LAK on r2SCAN geometries gives a Zn atom (bonded to 4 O; 3.29 Å from the defect) at an O vacancy holding one H (charge +1; as H on metal; the missing O was bonded to 1 In and 2 Ga; nearest metals Ga at 1.8 Å, Ga at 1.8 Å, In at 2.2 Å, Zn at 3.4 Å and In at 3.4 Å) in amorphous InGaZnO4 of low density (5.53 g/cm³) (remark: such values missed their lab check; a learned potential made the glass) a ⁶⁷Zn NMR quadrupolar coupling parameter C_Q of 16.8 MHz.